| Compound | Symmetry | System | Method | Remark | Result |
|---|---|---|---|---|---|
| bare Mo(110) | - | reaction ZnEt2 → ZnEt* + Et* (ZnEt2 = diethylzinc) at a full inhibitor layer of aniline (bound by aniline → C6H6N* + ½ H2; 2.6 per nm²), less one molecule per cell,, 1.54 nm² cell | r²SCAN+rVV10 | not checked against measurements | reaction energy from the separated reactants to the adsorbed products -2.46 eV |
| the reaction AlH3(N(CH3)3)* → AlH3* + N(CH3)3* on Al/Ir-terminated IrAl(110) | - | - | rev-vdW-DF2 | this method missed its lab check; it probably has a faster way to split | activation energy (Ea) relative to the adsorbed reactant state 0.89 eV; TS energy vs. gas-phase reactant -2.77 eV |
| alpha-quartz SiO2 | P3221 | C on O's site next to Mg on Si's site, charge 0, spin 1, about C1 symmetry, nucleus: Si with 4 O at 1.59 to 1.69 Å, 2.75 Å from the atom with the most spin | r²SCAN on HSE06 geometries | the ground state is unsure; the isotropic part lacks core polarization | Fermi-contact hyperfine coupling a for silicon-29 -25.7 MHz; axial spin-dipolar term b of the ²⁹Si A-tensor (A∥ = a_iso + 2b) -1.86 MHz |
| SrNi2P2 | I4/mmm | r2SCAN structure | DFT (PBEsol) | - | vF (Fermi-surface average) 5.12 ×10⁵ m/s |
| amorphous MoO3 slab with a surface OH density of 4.1 per nm², modeling the native oxide on molybdenum | - | bis(cyclopentadienyl)dihydridomolybdenum adsorbed, 1.46 nm² cell | r²SCAN+rVV10 | one patch of a glass that a learned potential made | shortest Mo–O distance between the molecule and the surface (Mo in the molecule, O in the surface) 2.14 angstrom; net Bader charge of the adsorbed molecule 1.64 e |
| Pca2₁ ZrO2 with 3.12% Be on cation sites, compensated by vacancies on 1.56% of O sites | - | (111) film at -2% biaxial strain, one quasi-random Zr31BeO63 cell | r²SCAN+rVV10 | - | average volume per cation 33.09 Å3; mean polar displacement of the anions from their fluorite sites 0.287 angstrom; average in-plane stress (positive = tensile, negative = compressive) -8.0 GPa |
| niobium | Im-3m, cubic | in shear on (112) along [-1-11], other stresses relaxed | DFT (PBEsol) | not checked against measurements | engineering shear strain γm corresponding to the stress maximum 21 % |
| non-crystalline Al2O3 with 7.2 surface OH groups per square nanometer | - | reaction Ru(PhEt)(Et-chd) → Ru(PhEt)* + Et-chd (Ru(PhEt)(Et-chd) = (1-ethyl-1,4-cyclohexadiene)(ethylbenzene)ruthenium), 1.11 nm² cell | rev-vdW-DF2//r²SCAN+rVV10 | r2SCAN+rVV10 missed its lab check on barriers; a lower path may exist; from a constrained structure, not a true saddle; one patch of a glass that a learned potential made; the slab has a lower form | Ea from the adsorbed state 2.54 eV; ΔETS (vs. separated reactants) 1.48 eV |
| SiF4 on bare tetragonal rutile TiO2(110) | - | coverage 0.87 per nm², intact | RPBE-D3//r²SCAN+rVV10 | not checked against measurements; depends on the slab's thickness; at best metastable, as a reacted form is lower in r2SCAN+rVV10 | E_ads (negative for stable adsorption) -0.41 eV |
| the gas-phase dissociative ionization e⁻ + NbO(OH) → NbO⁺ + OH + 2 e⁻ | - | - | ωB97M-V//ωB97X-D3(BJ) | not checked against measurements | reaction threshold energy from thermochemistry at 0 K 11.68 eV |
| dissociation of an isolated GaH2I molecule into GaH2 and I⁻ upon capture of a free electron | - | - | ωB97M-V//ωB97X-D3(BJ) | not checked against measurements | reaction threshold energy from thermochemistry at 0 K 0.27 eV |
| TS1 for Si–N bond cleavage in Si(NH2)3–NHSi(OH)3 (silicon nitride cluster model) by OH⁻ in water | - | 3 further explicit waters, etchant at 1 mol/L, associative path; at this point: Si-O forms and H transfer | ωB97M-V/SMD//B3LYP-D4 | - | Wiberg index of the scissile Si–N bond to the leaving group 0.75; charge of the central Si in Knizia's intrinsic atomic orbital scheme 1.70 e; leaving N atom charge (IAO) -1.21 e; WBI(Si–O, forming) 0.31 |